{"formula": "Fe2 Ge2 Sr1", "sg": "C2/m", "xc": "r2SCAN meta-GGA", "computed band gap [eV]": 0.0}
{"formula": "Mg3BN3", "sg": "P63cm", "xc": "r2SCAN meta-GGA", "computed least direct gap [eV]": 1.79}
{"formula": "(01-12)-oriented Co3 Fe1 Zr2 surface", "sg": "R-3m", "xc": "r2SCAN meta-GGA", "work function [eV]": 3.9}
{"formula": "Ag2CdSiTe4", "sg": "I-42m", "xc": "r2SCAN meta-GGA", "shear modulus [GPa]": 15, "Young's modulus [GPa]": 39}